DFT results

[r2SCAN+rVV10] amorphous SiO2 with 4.1 OH per nm², band of the Si-O stretch of OH bonded to Si (the lower in wavenumber of 2 such; one mode per cell) at the reacting site before the step O-H* + O-Hf(C5H5)(NMe2)2* → (O)2Hf(C5H5)(NMe2)* + HNMe2 (earlier: HfCp(NMe2)3 binds at O-H and loses NMe2 as HNMe2), 1.5 nm² cell (remark: not checked against measurements; one small patch, and a learned potential made the glass): IR intensity per cell from the dynamic dipole normal to the surface = 1.3 km/mol
[DD-PBE0 on HSE06 geometries] monoclinic hafnium oxide, W–Mg defect pair (W_{Hf}–Mg_{Hf}), charge -1, spin 1/2, about C1 symmetry, nucleus: Hf with 7 O at 2.04 to 2.24 Å, 3.48 Å from the atom with the most spin (remark: hardly checked against measurements for such a metal; the isotropic part lacks core polarization): ¹⁷⁷Hf Fermi contact hyperfine interaction = 6.96 MHz, ¹⁷⁷Hf dipolar HFC A_dip (A∥ = A_iso + 2A_dip) = 0.24 MHz
[optB88-vdW//rev-vdW-DF2] bond scission of adsorbed OCFO that gives CFO* and O* on iridium (100) (remark: not checked against measurements): surface reaction energy ΔE, each adsorbate in its own cell = 0.04 eV
[DFT (PBEsol)] β-Si3N4(0001) surface terminated with 6.0 NH2 and 6.0 NH per nm², band of the antisymmetric N-H stretch of weakly hydrogen-bonded NH2 bonded to Hf and Si (one mode per cell) at the reacting site before the step N-Hf(NH2)(NEtMe)2* + NH3 → N-Hf(NH2)2(NEtMe)* + HNEtMe (earlier: Hf(NEtMe)4 binds at N-H and loses NEtMe as HNEtMe, then NH3 replaces the grafted group's NEtMe with NH2, releasing HNEtMe), 1.5 nm² cell: mean length of the bonds involved in the stretch = 1.026 angstrom
[DFT (r2SCAN)] a-In–Ga–Zn–O with cation ratio In:Ga:Zn = 2:3:1, In atom (neighbours O at 2.06, 2.17, 2.25 and 2.25 Å; nearest metal Zn at 2.94 Å; 3.85 Å from the defect) with the most spin in its sphere at an O vacancy with one H 6.0 Å away (charge 0; as H on metal; the missing O was bonded to 1 In and 2 Ga; the metals nearest to the vacant site are In at 2.0 Å, Zn at 2.2 Å, Ga at 2.5 Å, Ga at 3.0 Å and In at 3.1 Å) (remark: a learned potential made the glass; this form is never the stable one in HSE06): atomic s spin population ρs in the PAW sphere = 0.135 electrons, atomic p spin population (PAW sphere) = 0.081 electrons, d-projected spin population within the atomic PAW sphere = 0.009 electrons
[DFT (PBEsol)] a single Ag adatom at an A step (with a square microfacet) of Cu(111) (remark: the same calculation in r2SCAN+rVV10 missed its lab check on barriers): Ea for hopping on the upper terrace = 0.049 eV, Ed for hopping along the lower side of the step edge = 0.228 eV, energy barrier for an adatom at the upper step edge to hop down to the lower terrace = 0.536 eV, ESB for a descending hop (descent transition state relative to terrace transition state) = 0.481 eV, Eex for descent of the step (from the upper edge) = 0.539 eV, step-edge (Ehrlich–Schwoebel) barrier for interlayer exchange, descent saddle minus terrace saddle = 0.485 eV
[ωB97M-V/SMD//B3LYP-D4] aqueous oxidation of the Si-Si bond of Si(OH)3-SiH2BH3⁻ (a cluster model of boron-doped silicon) by peracetic acid, 3 further explicit waters, etchant at 1 mol/L, multistep oxidation (remark: this method missed its lab check): Gibbs free energy barrier at 25 °C (largest rise from the reactants or any preceding minimum) = 89.6 kJ mol⁻¹, per-bond log10 TST rate (rate in s⁻¹) for 1 M etchant at T = 25 °C = -2.9, base-10 logarithm of the second-order rate constant per bond in L/(mol·s) from the Eyring equation at 25 °C and infinite dilution = -2.9
[transition-state theory on ωB97M-V//r2SCAN+rVV10] fluorinated bixbyite In2O3(111) with 3.4 F/nm², ligand transfer F* + AlCl(CH3)2 → CH3* + AlFCl(CH3), which hands CH3 to a top In atom (originally bonded to 3 O and 3 F; already with 2 CH3 in place of as many F; already 2.7 Å from its original site), 1.78 nm² cell (remark: r2SCAN+rVV10 missed its lab check on barriers; the barrier may be largely the molecule's release from another site; the products lie above the transition state; the reagent may bind far more strongly at the surface's O): common logarithm of the elementary-step rate constant in s⁻¹ at 150 °C, referenced to the adsorbed state = -6.7, common logarithm of the elementary-step rate constant in s⁻¹ at 250 °C, referenced to the adsorbed state = -3.1, common logarithm of the elementary-step rate constant in s⁻¹ at 350 °C, referenced to the adsorbed state = -0.6
[PBEsol on HSE06 geometries] α-Al2O3 (R-3c), Tc on Al's site, charge 0, spin 1, about C1 symmetry, nucleus: Al with 6 O at 1.83 to 1.98 Å, 3.27 Å from the atom with the most spin: quadrupole coupling constant CQ(²⁷Al) = 2.26 MHz, Voronoi spin population of the atom = 0.005 electrons